* BaCaTaNbO₆ in F4̄3m, cubic, constrained to the BaSrTaNbO₆ lattice: r²SCAN mean distance to the nearest neighbour 2.192 Å, mean distance from the Ca site to its 12 nearest neighbours 2.877 Å
* Hg₃Cu₇ in C2/m, monoclinic, +3% [001] uniaxial strain, lateral dimensions fixed: r²SCAN mean distance to the nearest neighbour 2.624 Å, shortest distance from Hg to its first shell of neighbours 2.649 Å, longest distance from Hg to its first shell of neighbours 2.972 Å
* Nb₂Si₂CGe₃ in Cmm2, orthorhombic, constrained to the Pb₂Si₂CGe₃ lattice: r²SCAN mean distance to the nearest neighbour 2.241 Å, mean distance from the Nb site to its 4 nearest neighbours 2.611 Å
* Ag₃NbS₃Te in R3m, rhombohedral, constrained to the Ag₃VS₃Te lattice: HSE06 mean distance to the nearest neighbour 2.435 Å, mean distance from the Nb site to its 3 nearest neighbours 2.303 Å
* Pb₄Cu₄TeSSe₄ in P1̄, triclinic, (100) biaxial strain, ε∥ = +2.4%, ε⊥ = 0: r²SCAN mean distance to the nearest neighbour 2.591 Å, shortest distance from Te to its first shell of neighbours 2.717 Å, longest distance from Te to its first shell of neighbours 2.717 Å
* Al3In3P2N3Sb in Pmm2, +1% biaxial strain in the (100) plane, other dimensions held: r²SCAN mean distance to the nearest neighbour 2.163 Å, shortest distance from Sb to its first shell of neighbours 2.579 Å, longest distance from Sb to its first shell of neighbours 2.725 Å
* Ag3Zn in Pm-3m, on the lattice of Ag3Hg: PBEsol mean distance to the nearest neighbour 2.922 Å, mean distance from the Zn site to its 12 nearest neighbours 2.922 Å
* Ag7Al3 in C2/m, +2.25% shear strain between [001] and [010]: r²SCAN mean distance to the nearest neighbour 2.776 Å, shortest distance from Al to its first shell of neighbours 2.761 Å, longest distance from Al to its first shell of neighbours 2.989 Å